the gas-phase protolysis SiH(CH3)3 + HCl → SiCl(CH3)3 + H2 by r²SCAN-D4//ωB97X-D3(BJ) (remark: the same calculation in ωB97M-V missed its lab check on activation energies) => enthalpy of activation at 298 K (singlet pathway, from separated reactants) 106.7 kJ mol⁻¹
gas-phase reaction TiCp(NMe2)3 + H2 → TiCpH(NMe2)2 + HNMe2 by CCSD(T)//PBE0-D3(BJ) (remark: not checked against measurements) => enthalpy of activation at 298 K (one step, relative to separated reactants) 125.6 kJ mol⁻¹
gas-phase reaction Lu(NEtMe)3 → LuH(NEtMe)2 + MeN=CHMe by ωB97M-V//PBE0-D3(BJ) (remark: not checked against measurements; the saddle lies below the separated products) => one-step enthalpy of the transition state relative to the reactants at 298 K 80.3 kJ mol⁻¹, single-step Gibbs free energy barrier at 298 K and 1 bar 80 kJ mol⁻¹, single-step Gibbs free energy barrier at 500 K and 1 bar 79 kJ mol⁻¹, single-step Gibbs free energy barrier at 700 K and 1 bar 78 kJ mol⁻¹
the gas-phase reaction Al(CH3CH(CH2)CH3)I2 → Al(CH3)I2 + CH3CHCH2 by r²SCAN+rVV10//PBE0-D3(BJ) (remark: the same calculation in ωB97M-V missed its lab check on main-group barriers) => Eyring activation enthalpy at 298 K (single step) 130.0 kJ mol⁻¹
gas-phase reaction WF5 + SiH4 → WHF4 + SiH3F by r²SCAN-D4//PBE0-D3(BJ) (remark: not checked against measurements) => enthalpy of activation at 298 K (one step, relative to separated reactants) 27.5 kJ mol⁻¹
gas-phase reaction SiCl3OCH(CH3)2 → CH3CHCH2 + SiCl3OH by ωB97M(2)//PBE0-D3(BJ) (remark: the same calculation in ωB97M-V missed its lab check on main-group barriers) => Eyring activation enthalpy at 298 K (single step) 224.1 kJ mol⁻¹
the gas-phase oxidative addition Ru(PhEt) + CH3OH → RuH(CH3O)(PhEt), PhEt: ethylbenzene by PBE0-D3(BJ)//ωB97X-D3(BJ) (ωB97X-V for some structures) (remark: the same calculation in ωB97M-V missed its lab check on activation energies) => H(TS) − H(separated reactants) at 298 K on the triplet (S = 1) surface 23.3 kJ mol⁻¹
gas-phase reaction AlH2(EtCp) → AlH + cyclo[C(CH2CH3)CHCH2CHCH] by optB88-vdW//PBE0-D3(BJ) (remark: the same calculation in ωB97M-V missed its lab check on main-group barriers; the saddle lies below the separated products; a bond opens before this saddle, over an unknown barrier) => Eyring activation enthalpy at 298 K (single step) 169.8 kJ mol⁻¹
gas-phase reaction B(OEt)3 + HF → BF(OEt)2 + EtOH by PBE0-D3(BJ) (remark: not checked against measurements; the barrier from the reactants' complex may be much higher) => enthalpy of activation at 298 K (one step, relative to separated reactants) 64.9 kJ mol⁻¹, ΔS‡ (298 K, 1 bar), one step, relative to separated reactants -142 J/(mol K)
the gas-phase reaction Ir(allyl)(chd) + NH3 → Ir(NH2)(chd) + propene, chd: 1,3-cyclohexadiene by ωB97M(2)//PBE0-D3(BJ) (remark: not checked against measurements; the barrier from the reactants' complex may be much higher) => enthalpy of activation at 298 K (one step, relative to separated reactants) 70.9 kJ mol⁻¹
gas-phase reaction SiMe3(NEt2) + NH3 → SiMe2(NH2)(NEt2) + CH4 by r²SCAN-D4//PBE0-D3(BJ) (remark: not checked against measurements; the barrier from the reactants' complex may be much higher) => enthalpy of activation at 298 K (one step, relative to separated reactants) 202.5 kJ mol⁻¹
gas-phase reaction SiF2(CH3)2 → SiF2CH2 + CH4 by r²SCAN-D4//PBE0-D3(BJ) (remark: the same calculation in ωB97M-V missed its lab check on main-group barriers) => Eyring activation enthalpy at 298 K (single step) 366.6 kJ mol⁻¹